Calculated properties

HfNbSnS6 (Cm) by rev-vdW-DF2 => density of states N(E) averaged over approximately EF ± 0.2 eV 0.290 states/eV per atom
Ba2FeCoO6 (Fm-3m) by DFT-LDA => density of states N(E) averaged over approximately EF ± 0.2 eV 0.485 states/eV per atom, near-EF spin polarization -57.80 %, largest atomic spin magnetic moment 2.573 μ_B
MnPt6Ni (P4/mmm) by r2SCAN meta-GGA => density of states N(E) averaged over approximately EF ± 0.2 eV 0.913 states/eV per atom, near-EF spin polarization -6.79 %, largest atomic spin magnetic moment 4.118 μ_B
CoNiAl2 (Pmma), biaxially strained by +2% in the (010) plane, cell otherwise fixed by DFT (PBEsol) => density of states N(E) averaged over approximately EF ± 0.2 eV 0.546 states/eV per atom, energy difference ΔE with respect to the unstrained lattice 10.39 meV per atom, average of the two in-plane principal stresses (tension taken as positive) 7.282 GPa
TiNi2Pt (P4/mmm), under biaxial strain of +1.5% in the (001) plane by r2SCAN meta-GGA (remark: doubtful: the average over energy may be far from the value at the Fermi level itself, and can even change the other way) => density of states N(E) averaged over approximately EF ± 0.2 eV 0.382 states/eV per atom
IrPtAg2Al4 (P4mm), -1.5% strain applied along the [100] axis by MS-PBEl => density of states N(E) averaged over approximately EF ± 0.2 eV 0.278 states/eV per atom, energy difference ΔE with respect to the unstrained lattice 1.419 meV per atom, σ_uniaxial (tensile > 0) -2.290 GPa
NiAl4 (I4/m), +2.4% biaxial strain in the (001) plane, other dimensions held by DFT (PBEsol) => density of states N(E) averaged over approximately EF ± 0.2 eV 0.434 states/eV per atom, energy difference ΔE with respect to the unstrained lattice 12.17 meV per atom, average of the two in-plane principal stresses (tension taken as positive) 5.315 GPa
Mo3P2 (P4/mbm) by r2SCAN meta-GGA => density of states N(E) averaged over approximately EF ± 0.2 eV 0.723 states/eV per atom
WF4 (I4/mmm) by r²SCAN+rVV10 => density of states N(E) averaged over approximately EF ± 0.2 eV 0.875 states/eV per atom, GH 42.51 GPa, isotropic Young's modulus in the Voigt–Reuss–Hill (VRH) scheme 103.9 GPa, C11 343.8 GPa, C12 -6.20 GPa, C13 -0.87 GPa
MgHfPt4Ga2 (Amm2) by r2SCAN meta-GGA => density of states N(E) averaged over approximately EF ± 0.2 eV 0.288 states/eV per atom
LaZnAl (P6_3mc) by HSE06 hybrid DFT (remark: doubtful: the average over energy may be far from the value at the Fermi level itself, and can even change the other way) => density of states N(E) averaged over approximately EF ± 0.2 eV 0.110 states/eV per atom
Ba2OsP2 (I4/mmm), at 4 GPa by TM => density of states N(E) averaged over approximately EF ± 0.2 eV 0.407 states/eV per atom, near-EF spin polarization -44.75 %, largest atomic spin magnetic moment 0.300 μ_B
LaIrCoO6 (P312) by optB88-vdW => density of states N(E) averaged over approximately EF ± 0.2 eV 0.506 states/eV per atom, near-EF spin polarization 9.47 %, largest atomic spin magnetic moment 0.961 μ_B
Fe2PtAu3Ir2 (Pmmm) by DFT (PBEsol) => density of states N(E) averaged over approximately EF ± 0.2 eV 1.015 states/eV per atom, near-EF spin polarization -49.14 %, largest atomic spin magnetic moment 3.150 μ_B, magnetocrystalline anisotropy energy (positive for an easy axis) 1.129 meV per atom, Ku 12.20 MJ/m³, element-resolved orbital moment for the most magnetic element 0.078 μ_B
Zr2SiC (P6_3/mmc), under biaxial strain of +1% in the (0001) plane by r2SCAN meta-GGA => density of states N(E) averaged over approximately EF ± 0.2 eV 0.381 states/eV per atom, energy difference ΔE with respect to the unstrained lattice 2.854 meV per atom, average of the two in-plane principal stresses (tension taken as positive) 2.643 GPa
MoPt3 (Pmmn) by r²SCAN+SOC => density of states N(E) averaged over approximately EF ± 0.2 eV 0.684 states/eV per atom
BaAg2AlTe4 (I-42m), keeping the BaAg2AlSe4 lattice by r²SCAN+SOC => density of states N(E) averaged over approximately EF ± 0.2 eV 0.297 states/eV per atom
Ir2Co3Rh (Pmm2) by MS1 => density of states N(E) averaged over approximately EF ± 0.2 eV 1.092 states/eV per atom, near-EF spin polarization -20.94 %, largest atomic spin magnetic moment 1.970 μ_B
TaPtS2Te2 (P2/m) by vdW-DF-cx => density of states N(E) averaged over approximately EF ± 0.2 eV 0.478 states/eV per atom
NbSnS2Se2 (P-3m1) by v2-sregTM => density of states N(E) averaged over approximately EF ± 0.2 eV 0.369 states/eV per atom
Sc3CoAg2 (P4/mmm) by LAK => density of states N(E) averaged over approximately EF ± 0.2 eV 0.557 states/eV per atom, near-EF spin polarization 15.08 %, largest atomic spin magnetic moment 1.448 μ_B
Mo2IrO6 (P-3m1) by OFR2 (remark: not the ground state) => density of states N(E) averaged over approximately EF ± 0.2 eV 0.212 states/eV per atom, near-EF spin polarization -26.51 %, largest atomic spin magnetic moment 1.719 μ_B
1T-NbTe2 by optB88-vdW => density of states N(E) averaged over approximately EF ± 0.2 eV 0.708 states/eV per atom, average vF 3.998 10⁵ m/s
RhCo5Ir3 (Imm2) by r2SCAN meta-GGA => density of states N(E) averaged over approximately EF ± 0.2 eV 1.153 states/eV per atom, near-EF spin polarization -32.27 %, largest atomic spin magnetic moment 1.956 μ_B
Ti3Mo4 (I4/mmm), pressurized to 5 GPa by DFT (PBEsol) => density of states N(E) averaged over approximately EF ± 0.2 eV 1.050 states/eV per atom
BaLuCuFeO5 (P4mm) by MVS (remark: not the ground state) => density of states N(E) averaged over approximately EF ± 0.2 eV 0.111 states/eV per atom, near-EF spin polarization 31.57 %, largest atomic spin magnetic moment 4.019 μ_B
NbMo2Se4Te2 (P3m1) by rev-vdW-DF2 => density of states N(E) averaged over approximately EF ± 0.2 eV 0.435 states/eV per atom, near-EF spin polarization -7.66 %, largest atomic spin magnetic moment 0.252 μ_B
PdNi2Zn (P4/mmm), keeping the PdNi2Al lattice by r2SCAN meta-GGA => density of states N(E) averaged over approximately EF ± 0.2 eV 0.666 states/eV per atom, average vF 3.843 10⁵ m/s, near-EF spin polarization -61.81 %, largest atomic spin magnetic moment 0.634 μ_B
In4GaAs3Sb2 (Imm2), under biaxial strain of +0.75% in the (010) plane by r2SCAN meta-GGA => density of states N(E) averaged over approximately EF ± 0.2 eV 0.523 states/eV per atom, energy difference ΔE with respect to the unstrained lattice 1.196 meV per atom, average of the two in-plane principal stresses (tension taken as positive) 1.052 GPa
Nb2WTe6 (C2/m) by TM (remark: doubtful) => density of states N(E) averaged over approximately EF ± 0.2 eV 0.339 states/eV per atom
NiCu3Al3 (R3m) by DFT-LDA => density of states N(E) averaged over approximately EF ± 0.2 eV 0.400 states/eV per atom
La4Al3Cd (C2/m) by r2SCAN meta-GGA => density of states N(E) averaged over approximately EF ± 0.2 eV 0.542 states/eV per atom, GH 32.25 GPa, isotropic Young's modulus in the Voigt–Reuss–Hill (VRH) scheme 80.48 GPa, isotropic Poisson ratio (VRH) 0.248, longitudinal sound speed in the polycrystalline material 4.101 km s⁻¹, speed of sound (shear waves, polycrystal) 2.374 km s⁻¹